| Compound | Symmetry | Case | Theory | Volume per atom [Å³/atom] |
|---|---|---|---|---|
| Fe<sub>5</sub>Co<sub>2</sub> | Fmmm | +1.2% isotropic strain within the (001) plane | DFT-PBE | 11.7 |